DFT results

revTPSS run on tetragonal Sc₂RuIr (space group P4/mmm, No. 123) (remark: doubtful: it includes the strain energy of another functional's geometry) finished: ΔH_mix relative to ScIr (Pm-3m) and ScRu (Pm-3m) = -41.65 meV atom⁻¹